Calculated properties

formula & space group & functional & B$_{0}$ [GPa] \\
\hline
Na2BaTe2 & P-3m1 & r²SCAN & 25 \\
Mg$_{2}$NiO$_{4}$ & No. 91 & r²SCAN & 169 \\
Ti$_{7}$Nb$_{2}$N$_{9}$ & No. 166 & r²SCAN & 304 \\
MnGaN$_{2}$ & No. 122 & r²SCAN & 172 \\
Sr3ZrSi2O9 & P-3m1 & r²SCAN & 197 \\
Ba$_{2}$CuTa$_{3}$O$_{10}$ & No. 123 & r²SCAN & 146 \\
NaTaS$_{2}$ & No. 187 & r²SCAN & 87 \\
AgBi$_{2}$Te$_{4}$ & No. 12 & r²SCAN+rVV10 & 36 \\
Ca$_{4}$GeSi$_{3}$ & No. 25 & r²SCAN & 56 \\
AlTaO$_{4}$ & No. 119 & r²SCAN & 198 \\
Mn$_{2}$InN & No. 139 & r²SCAN & 84 \\
RbY$_{21}$Ni$_{14}$Si$_{14}$Cl$_{14}$ & No. 147 & r²SCAN+rVV10 & 28 \\
HfAu & No. 129 & r²SCAN & 153 \\
Mg$_{4}$Fe$_{7}$Cr(SO$_{4}$)$_{8}$F$_{8}$ & No. 2 & r²SCAN+U & 70 \\
CsRbGd2O4 & P-6m2 & r²SCAN & 82 \\
Sc$_{6}$S$_{7}$ & No. 147 & r²SCAN+rVV10 & 74 \\